compound & symmetry & method & remark & formation energy referenced to the Cmmm phases of MgAgO$_2$ and MgAuO$_2$ [meV atom⁻¹] \\
\hline
AgAuMg$_2$O$_4$ & No. 65 & PBEsol & doubtful: two programs disagree under PBEsol & 10.10 \\